Computed values

crystal	symmetry	case	method	remark	result
Cu₂ZnGeTe₄	I-42m, No. 121	after r2SCAN structural relaxation	PBEsol + Boltzmann transport with a constant mean free path	not checked against measurements; without dispersion, so weakly bound layers or chains may lie too far apart; its Fermi surface is small, so slight doping could change this greatly; it has a gap, or nearly one, in some functional, so may be no metal	transverse Lorentz-force magnetoresistance Δρ/ρ (mean over three axes, B × MFP = 100 T nm) 4.7 %; transverse Lorentz-force magnetoresistance Δρ/ρ (mean over three axes, B × MFP = 1000 T nm) 170 %; orbital LMR at B × MFP = 100 T nm (mean of three axes) 2.7 %; orbital LMR at B × MFP = 1000 T nm (mean of three axes) 24 %
elementary step C2* → 2C* on IrAl(110) terminated by both Al and Ir	-	-	optB88-vdW//rev-vdW-DF2	not checked against measurements	surface reaction energy ΔE, each adsorbate in its own cell 1.36 eV
(101)-oriented α-cristobalite SiO₂ with 4.9 single surface silanol groups per square nanometer	-	etch step (*O)3Ti(OH) + HCl(g) → (*O)3TiCl + H2O(g) (HCl replacing OH; Ti in place of the reacting Si atom), 1.63 nm² slab model	rev-vdW-DF2//r2SCAN+rVV10	r2SCAN+rVV10 missed its lab check on barriers; a higher saddle may lie on the way; the saddle covers only a later part of the step; the saddle covers only part of the step	backward activation energy Ea,b (adsorbed products as reference) 0.27 eV
amorphous multicomponent oxide with In, Ga and Zn cations in a mole ratio of 2:3:1	-	O atom (bonded to 3 In at 2.01 to 2.09 Å), defect-free quenched configuration #1	r²SCAN	such values missed their lab check; a learned potential made the glass	¹⁷O quadrupolar coupling constant C_Q 5.57 MHz; EFG tensor asymmetry 0.08
a-WO₃ with 4.1 OH/nm² (W native oxide model)	-	reaction EtOH → OEt* + H* (by O-H scission; EtOH = ethanol), 1.46 nm² supercell, gas pressure 10 Pa	transition-state theory on rev-vdW-DF2//r2SCAN+rVV10	this method missed its lab check on sticking probabilities; one patch of a glass that a learned potential made; the product can fall back, so it assumes a further step that takes 1 s; with estimated vibrations	log10 of the net rate per site in s⁻¹ at 150 °C, for this reaction in the absence of competing ones -6.2; log10 of the net rate per site in s⁻¹ at 250 °C, for this reaction in the absence of competing ones -7.6; log10 of the net rate per site in s⁻¹ at 350 °C, for this reaction in the absence of competing ones -8.5; log10 of the net rate per site in s⁻¹ at 450 °C, for this reaction in the absence of competing ones -9.2
gaseous SiCl2(PMe3)	-	name: dichloro(trimethylphosphine)silicon	binary-encounter-Bethe (BEB) theory on Hartree-Fock orbitals with an ωB97M-V threshold	not checked against measurements	electron collisional ionisation rate coefficient in a Maxwellian plasma with kT_e = 2 eV 9.7e-16 m³/s; electron collisional ionisation rate coefficient in a Maxwellian plasma with kT_e = 3 eV 6.1e-15 m³/s; electron collisional ionisation rate coefficient in a Maxwellian plasma with kT_e = 5 eV 3.4e-14 m³/s; electron collisional ionisation rate coefficient in a Maxwellian plasma with kT_e = 10 eV 1.6e-13 m³/s
W(110), with half a layer of O in threefold hollows (2×1)	-	etch step HF(g) → F (on 1 W) + H (on 1 O) (HF splitting its H-F bond, starting over W and O), A = 1.13 nm² per surface cell	r2SCAN+rVV10	-	q_Bader(W, reacting atom) at the TS 0.40 e; q_Bader(O, reacting atom) at the TS -1.22 e; q_Bader(F, reacting atom) at the TS -0.73 e; q_Bader(H, reacting atom) at the TS 0.69 e
Mo(110)-(2×1) with 0.5 ML of O in threefold hollow sites	-	surface Mo atom (bonded to O and 10 Mo, and to Cl of the adsorbate; 1.1 Å below the adsorbate-free surface's top heavy atom; one of 4 alike) beside the adsorbed product of the step TiCl4 → TiCl3* + Cl*, 0.89 nm⁻² coverage	PBEsol ΔSCF on r2SCAN+rVV10 geometries	its lab check passed, but had no case like this; the product may have lower forms	Mo 3d5/2 core-electron binding energy (CEBE) from EF on a scale anchored to one measured line 228.00 eV; ΔBE(Mo 3d5/2) vs. the substrate peak 0.11 eV
CaIrSn2	Cmcm	r2SCAN structure, axes a < c < b	r2SCAN + Boltzmann transport with a constant relaxation time	this method missed its lab check on Hall coefficients for a constant mean free path	ordinary RH at 295 K (H ∥ a, low-field limit, negative if electron-like) 4.89 ×10⁻¹⁰ m³/C; 295 K ordinary Hall coeff. (low field, B along b, − for electrons, + for holes) 5.43 ×10⁻¹⁰ m³/C; normal Hall coefficient at 295 K in a weak magnetic field parallel to c (negative for n-type conduction) 3.40 ×10⁻¹⁰ m³/C; ordinary ⟨RH⟩ (295 K, B → 0, orientation average) 4.57 ×10⁻¹⁰ m³/C
bare (0001)-oriented β-Si₃N₄ surface	-	O atom (in OH; bonded to H, and to Si of the surface; donating an H bond to N) of reacted acetic acid (split into C2H3O (on N and Si) and OH (on Si)), 0.67 nm⁻² coverage	r2SCAN ΔSCF on r2SCAN+rVV10 geometries	not checked against measurements; the surface is metastable, as it has a lower form; other products may be lower	BE(O 1s) − BE(O 1s of O bonded to H and C in gaseous AcOH) -2.78 eV; initial-state part of the O 1s shift (relative to O bonded to H and C in gaseous AcOH) -0.96 eV; final-state (screening) part of the O 1s shift (relative to O bonded to H and C in gaseous AcOH) -1.82 eV
isolated neutral Na–Ge atom pair	-	lowest electronic state found, classical scattering, repulsive part of the potential, vs. center-of-mass energy	scalar-relativistic CCSD(T)	not checked against measurements	momentum-transfer cross section at 100 eV 2.87 Å²; momentum-transfer cross section at 300 eV 1.70 Å²; momentum-transfer cross section at 1000 eV 0.817 Å²; momentum-transfer cross section at 3000 eV 0.372 Å²
Si–O bond cleavage in SiH₂(OSiH₃)–OSiH₃ (HSQ cluster model) by H2O in aqueous solution	-	extra explicit H2O: 3, medium: pure water, mechanism: associative	LC-ωPBE-D3(BJ)/SMD//B3LYP-D4	this method missed its lab check; in ωB97M-V/SMD it lies below a neighboring minimum, so is no barrier from that side; the vibrations don't confirm a saddle	Gibbs free energy of the first transition state (Si-O bond formation) relative to the separated reactants at 25 °C 39.9 kJ mol⁻¹